DFT results

amorphous phase of In-Ga-Zn-O with 3:1:2 cation stoichiometry, O atom (bonded to 2 In, 1 Ga and 1 Zn; to 2 In and 1 Ga without the defect; 4.00 Å from the defect) at interstitial H (charge -1; as H on metal; nearest metals In at 1.8 Å, In at 2.1 Å, Zn at 2.6 Å, Ga at 3.1 Å and In at 3.2 Å); DFT (r2SCAN) (remark: such values missed their lab check; a learned potential made the glass; usually not the lowest form at this charge); C_Q (e²qQ/h) of ¹⁷O 4.45 MHz; quadrupolar asymmetry parameter η$_Q$ 0.48
amorphous In-Ga-Zn oxide (In:Ga:Zn = 1:3:6), O atom (bonded to 1 In and 2 Zn; 3.28 Å from the defect) at an O vacancy holding one H (charge +1; as H on metal; the missing O was bonded to 1 In, 2 Ga and 1 Zn; nearest metals Ga at 1.8 Å, Zn at 1.9 Å, In at 2.6 Å, Ga at 2.9 Å and Ga at 3.3 Å); LAK on r2SCAN geometries (remark: such values missed their lab check; a learned potential made the glass; includes a lasting rearrangement of the glass; the sign means little, as η is near 1); C_Q (e²qQ/h) of ¹⁷O -3.98 MHz
amorphous phase of In-Ga-Zn-O with 3:1:1 cation stoichiometry, O atom (bonded to 1 In, 1 Ga and 1 Zn; 2.63 Å from the defect) at an O vacancy (charge 0; the missing O was bonded to 1 In and 2 Ga; nearest metals Ga at 1.6 Å, In at 1.7 Å, Ga at 2.4 Å, Zn at 2.6 Å and In at 3.4 Å); LAK on r2SCAN geometries (remark: such values missed their lab check; a learned potential made the glass; the sign means little, as η is near 1); C_Q (e²qQ/h) of ¹⁷O -3.37 MHz
low-density a-InGaZnO$_4$ model with ρ = 4.75 g·cm⁻³, O atom (bonded to 1 In and 2 Ga; 2.87 Å from the defect) at an O vacancy holding one H (charge +1; as H on metal; the missing O was bonded to 2 In and 1 Ga; nearest metals Ga at 1.9 Å, In at 2.1 Å, In at 2.5 Å, Ga at 3.3 Å and In at 3.7 Å); DFT (r2SCAN) (remark: such values missed their lab check; a learned potential made the glass); C_Q (e²qQ/h) of ¹⁷O 5.67 MHz; quadrupolar asymmetry parameter η$_Q$ 0.54
amorphous In-Ga-O with In:Ga = 3:1, O atom (bonded to 4 In; 3.23 Å from the defect) at interstitial H (charge +1; as a hydroxyl; nearest metals Ga at 2.4 Å, In at 2.5 Å, Ga at 2.5 Å, In at 2.6 Å and In at 3.3 Å); LAK on r2SCAN geometries (remark: such values missed their lab check; a learned potential made the glass); C_Q (e²qQ/h) of ¹⁷O 3.04 MHz
amorphous phase of In-Ga-Zn-O with 2:3:1 cation stoichiometry, O atom (bonded to 1 In and 3 Ga at 1.94 to 2.20 Å), defect-free quenched configuration #2; DFT (r2SCAN) (remark: such values missed their lab check; a learned potential made the glass); C_Q (e²qQ/h) of ¹⁷O 2.14 MHz; quadrupolar asymmetry parameter η$_Q$ 0.10
amorphous In-Zn oxide (In:Zn = 5:1), O atom (bonded to 3 In and 1 Zn; to 2 In and 2 Zn without the defect; 2.89 Å from the defect) at an O vacancy holding two H (charge +2; as one H on metal and a hydroxyl; the missing O was bonded to 4 In and 1 Zn; nearest metals Zn at 2.0 Å, In at 2.3 Å, In at 2.6 Å, In at 2.7 Å and In at 2.8 Å); DFT (r2SCAN) (remark: such values missed their lab check; a learned potential made the glass); C_Q (e²qQ/h) of ¹⁷O -2.48 MHz; quadrupolar asymmetry parameter η$_Q$ 0.19
amorphous In-Zn-O with In:Zn = 1:5, O atom (bonded to 4 Zn; 3.42 Å from the defect) at an O vacancy holding two H (charge +2; as one H on metal and a hydroxyl; the missing O was bonded to 1 In and 3 Zn; nearest metals Zn at 1.9 Å, Zn at 2.2 Å, In at 2.3 Å, Zn at 2.8 Å and Zn at 3.1 Å); DFT (r2SCAN) (remark: such values missed their lab check; a learned potential made the glass); C_Q (e²qQ/h) of ¹⁷O -2.21 MHz; quadrupolar asymmetry parameter η$_Q$ 0.26